First-principles data

[r²SCAN] tetragonal CaTi₃SiN₂ (P4/nmm): calculated Eg = 0.00 eV
[r²SCAN+rVV10] trigonal InSb₂Se₃S₃ (P3̄1m): calculated Eg = 0.00 eV
[r²SCAN] orthorhombic Fe₄Ni₅Pt₃ (Cmm2): calculated Eg = 0.00 eV
[HSEsol] rock-salt PbSe (remark: without spin-orbit coupling): calculated Eg = 0.55 eV; vs lab value: band gap = 0.27 eV (halite)
[HSE] ilmenite-type MgSnO₃ (R3̄): calculated Eg = 4.55 eV; vs lab value: MgSnO3 (phase not stated): optical gap = 3.38 eV (film, direct allowed, spray-deposited from 1:1 Mg:Sn solution, annealed at 500 C, Tauc plot)
[HSE] orthorhombic PbNb₂Mo₄S₁₂ (Pnnm): calculated Eg = 1.37 eV
[r²SCAN] Pd3Pb2S2 (R-3m): calculated Eg = 0.00 eV
[r²SCAN+rVV10] orthorhombic MgCd₂Se₃ (Imm2): calculated Eg = 1.69 eV